First-principles data

V5MoFe4 (space group P4/mmm, tetragonal)
functional: r2SCAN
remark: doubtful
net moment: 0.30 μB/atom

cesium fluoborate (space group Pnma, orthorhombic)
functional: HISS
calculated smallest direct gap: 10.96 eV

Pb3Nb2O8 (space group R-3m, rhombohedral)
functional: mBJ
hole mass (harmonic mean over directions): 1.134 m_e

V5As3 (space group C2/c, monoclinic), Si_As (next to 2 As and 8 V), substitution level 1/12
functional: LDA
remark: doubtful: it includes the strain energy of another functional's geometry
substitution energy: -1.01 eV

Pt5Pd3 (space group R-3m, rhombohedral)
functional: rVV10
density of states within about 0.4 eV of the Fermi level: 1.610 states/eV per atom

Sn3Ge2C3 (space group R3m, rhombohedral)
functional: MACE-MPA-0 (machine-learned potential)
energy of mixing from Sn3Ge5 and Sn3C5 in the P-43m structure: 4.246 meV/atom

SrMg6Zn4 (space group P-6m2, hexagonal), Ca_Mg (12-fold site), substitution level 1/18
functional: r2SCAN
density of states within about 0.4 eV of the Fermi level: 0.377 states/eV per atom

Ti2NiAs (space group P21/m), (100) surface, 9.3 Å film
functional: HSE06
density of states within about 0.2 eV of the Fermi level: 0.585 states/eV per atom

Mn2Ge (space group Fmmm, orthorhombic)
functional: HISS
density of states within about 0.4 eV of the Fermi level: 0.317 states/eV per atom
spin polarisation near the Fermi level: -18.16 %
largest spin moment on one atom: 4.349 μB

BaPd2Ge(10-10) surface (space group R-3m, rhombohedral), d_slab = 12.6 Å
functional: r2SCAN
surface energy: 0.99 J/m2

CdCuSi2P4 (space group I-4, tetragonal)
functional: PET-OMAD-S (machine-learned potential)
shear modulus (Hill average): 29.38 GPa
Young's modulus (Hill average): 79.39 GPa
highest zone-centre vibration of the computed cell: 472.1 cm⁻¹
energy of mixing from CuSiP2 and CdSiP2 in the I-42d structure: 27.25 meV/atom
Poisson's ratio (Hill average): 0.351
longitudinal speed of sound in a polycrystal: 5.751 km/s

Ba2Sn3S8 (space group C2/m, monoclinic)
functional: HSE06
calculated widest gap near the Fermi level: 1.953 eV
calculated gap between filled and empty levels: 1.953 eV

Fe6Co4PtNi (space group P4mm, tetragonal), Ir_Co (site 1 of 4), x_Ir = 12.5%
functional: r2SCAN
lattice constant a: 2.818 Å
lattice constant c: 18.28 Å
mean distance from the doped site to its 8 nearest neighbours: 2.526 Å
change in volume per atom: 1.904 %

HgZn5Se3Te3 (space group Cm, monoclinic), Bi_Te (site 2 of 3), substitution level 1/9
functional: r2SCAN+D3(BJ)-ATM
calculated widest gap near the Fermi level: 0.499 eV
calculated gap between filled and empty levels: 0.000 eV

La5PtZn4 (space group P4/mmm), (110) surface, 5.2 Å film
functional: HSE06
density of states within about 0.2 eV of the Fermi level: 0.935 states/eV per atom

BeZnTe2 (space group I-42d, tetragonal)
functional: TM
hole mass (harmonic mean over directions): 0.278 m_e

cadmium(II) selenide(001) surface (space group P4_2/mnm, tetragonal), d_slab = 4.3 Å
functional: HSEsol
electron affinity: 3.42 eV
experiment: CdSe (P63mc): electron affinity 4.95 eV (approximate value)

MnFe3Ni2 (space group P4mm), (110) surface, 6.0 Å film
functional: HSE12s
remark: doubtful: it includes the strain energy of another functional's geometry
surface energy: 1.57 J/m2

ScPt2Zn2Ga2 (space group R-3m, rhombohedral), Sc_Ga^{0}, vs. pure elements, 28 atoms/cell
functional: r2SCAN
defect formation energy: -0.98 eV

LaAgOSe (space group P4/nmm, tetragonal)
functional: PBEsol
remark: without LO-TO splitting
top optical phonon: 427 cm-1

Fe5Pt2PdNi2 (space group Pmmm, orthorhombic)
functional: PET-OMat-S (machine-learned potential)
volume: 12.5 Å³/atom

Zr2Ti2CrN5 (space group R3m, rhombohedral), V_Zr^{0} (site 1 of 2), 40-atom supercell
functional: r2SCAN+rVV10
density of states within about 0.4 eV of the Fermi level: 0.304 states/eV per atom
spin polarisation near the Fermi level: -8.08 %
net spin moment of the cell: 9.172 μB
largest spin moment on one atom: 2.418 μB

gamma-nickel(110) surface, d_slab = 12.2 Å
functional: PBEsol
surface energy: 2.69 J/m2
experiment: Ni (Fm-3m): mean surface energy 2.28 J/m² (crystal-vapor)

IrPdGe2 (space group Pmn21), (100) surface, 5.4 Å film
functional: PBEsol
surface energy: 1.67 J/m2

Ti3CoZn2 (space group P4/mmm)
functional: LDA
density of states within about 0.2 eV of the Fermi level: 0.778 states/eV per atom

Pb5Sn3S8 (space group Pmm2, orthorhombic), V_S^{0} (site 2 of 6), vs. pure elements, 32 atoms/cell
functional: PBEsol
defect formation energy: 2.05 eV

B19′ NiTi(001) surface, d_slab = 13.9 Å
functional: PBEsol
work function: 3.96 eV

KScSe2 (space group P-3m1, trigonal)
functional: r2SCAN
energy of formation: -1.86 eV/atom

Sc3GaAl2N6 (space group Cm, monoclinic), O_N (next to 3 Al and 1 Sc), x_O = 8.33%
functional: r2SCAN
lattice constant a: 11.22 Å
lattice constant b: 3.365 Å
lattice constant c: 7.691 Å
mean distance from the doped site to its 4 nearest neighbours: 2.045 Å
change in volume per atom: -1.091 %

cubic double perovskite strontium aluminum niobate, Ge_Al, substitution level 1/4
functional: PBEsol
substitution energy: 5.12 eV

Co3Ni4Al7 (space group P4mm, tetragonal), Fe_Al (site 1 of 7), x_Fe = 14.3%
functional: BLYP
density of states within about 0.4 eV of the Fermi level: 0.655 states/eV per atom
spin polarisation near the Fermi level: -23.62 %
net spin moment of the cell: 3.986 μB
largest spin moment on one atom: 2.852 μB

Pb2Sn2S3Se (space group P4mm), (110) surface, 8.8 Å film
functional: LDA
remark: doubtful: it includes the strain energy of another functional's geometry
surface energy: 0.34 J/m2